Crystal & System & Theory & Remark & Result \\
\hline
a-InGaZnO (In:Ga:Zn = 10:1:1) & O atom (of a hydroxyl; neighbours In at 2.07 Å (which has 6 O), In at 2.26 Å (6 O); H at 0.984 Å; 0.98 Å from the defect) at interstitial H (charge +1; as a hydroxyl; nearest metals Ga at 2.4 Å, In at 2.6 Å, In at 2.9 Å, In at 3.1 Å and In at 3.3 Å) & LAK on r2SCAN geometries & such values missed their lab check; a learned potential made the glass; includes a lasting rearrangement of the glass & C_Q(¹⁷O) -5.39 MHz; electric field gradient asymmetry parameter 0.58 \\
InGaZnO₄ (amorphous, quench rate = 270 K/ps) & O atom (bonded to 1 In and 2 Ga; 3.21 Å from the defect) at an O vacancy holding two H (charge 0; as two H on metals; the missing O was bonded to 2 In, 1 Ga and 1 Zn; nearest metals Ga at 1.8 Å, In at 2.2 Å, In at 2.3 Å, Zn at 2.3 Å and In at 3.6 Å) & HSE06 on r2SCAN geometries & such values missed their lab check; a learned potential made the glass & C_Q(¹⁷O) 4.69 MHz \\
a-InGaZnO (In:Ga:Zn = 4:2:3) & O atom (bonded to 2 In and 2 Zn at 2.04 to 2.18 Å), defect-free, quenched sample 5 & HSE06 on r2SCAN geometries & such values missed their lab check; a learned potential made the glass & C_Q(¹⁷O) 2.63 MHz \\
amorphous form of In₂O₃ & O atom (bonded to 4 In; 3.13 Å from the defect) at interstitial H (charge -1; as a hydroxyl; nearest metals In at 2.6 Å, In at 2.6 Å, In at 2.8 Å, In at 2.9 Å and In at 3.0 Å) & HSE06 on r2SCAN geometries & such values missed their lab check; a learned potential made the glass; it may ionize in a larger cell; metals trap two of the electrons, and in HSE06 such forms are almost never as stable as charge +1; includes a lasting rearrangement of the glass & C_Q(¹⁷O) -2.47 MHz \\
amorphous In-Ga-Zn oxide (In:Ga:Zn = 1:1:2) & O atom (bonded to 2 Ga and 1 Zn; 3.19 Å from the defect) at an O vacancy (charge 0; the missing O was bonded to 1 In, 1 Ga and 2 Zn; nearest metals Zn at 1.6 Å, Zn at 1.7 Å, In at 2.1 Å, Ga at 2.9 Å and Ga at 3.7 Å) & HSE06 on r2SCAN geometries & such values missed their lab check; a learned potential made the glass; includes a lasting rearrangement of the glass & C_Q(¹⁷O) 6.04 MHz \\
amorphous InGaO_x (In/Ga = 1/5) & O atom (bonded to 2 In and 2 Ga; 3.51 Å from the defect) at an O vacancy holding one H (charge +1; as H on metal; the missing O was bonded to 3 Ga; nearest metals Ga at 1.9 Å, Ga at 2.1 Å, Ga at 2.3 Å, In at 3.0 Å and Ga at 3.4 Å) & r2SCAN & such values missed their lab check; a learned potential made the glass & C_Q(¹⁷O) 1.95 MHz; electric field gradient asymmetry parameter 0.80 \\
amorphous In-Ga-Zn oxide (In:Ga:Zn = 3:1:2) & O atom (of a hydroxyl; neighbours Zn at 2.14 Å (which has 5 O), In at 2.15 Å (6 O), In at 2.57 Å (6 O); H at 0.979 Å; 0.98 Å from the defect) at interstitial H (charge +1; as a hydroxyl; nearest metals Zn at 2.4 Å, In at 2.5 Å, In at 2.7 Å, Ga at 3.0 Å and In at 3.0 Å) & LAK on r2SCAN geometries & such values missed their lab check; a learned potential made the glass & C_Q(¹⁷O) -5.42 MHz; electric field gradient asymmetry parameter 0.29 \\
amorphous In-Ga-Zn oxide (In:Ga:Zn = 3:1:1) & O atom (bonded to 2 In and 1 Ga at 1.90 to 2.15 Å), defect-free, quenched sample 2 & r2SCAN & such values missed their lab check; a learned potential made the glass & C_Q(¹⁷O) 5.60 MHz; electric field gradient asymmetry parameter 0.66 \\